First-principles data

Formula & Space group & Case & Method & Result \\
\hline
monoclinic Co$_{2}$Pt$_{3}$Ni & C2/m, #12 & (100) surface plane, 13.1 Å film & PBEsol & mean distance to the nearest neighbour 2.555 Å; distance between the film's outermost nuclei 10.92 Å; shortest distance between two atoms 2.529 Å \\
rhombohedral Zr$_{3}$Ta$_{2}$C$_{5}$ & R$\bar{3}$m, #166 & - & PBE & formation energy -0.86 eV per atom \\